1. cadmium diphosphide (space group Pna21), Li atom occupying a Cd lattice site (LiCd), 1 in 8: DFT-LDA (remark: doubtful) net spin moment of the cell 0.000 μB, largest spin moment on one atom 0.000 μB
2. Fe3Ir (space group Pmmn), (100) surface, 8.0 Å film: DFT-LDA (remark: doubtful) work function 5.5 eV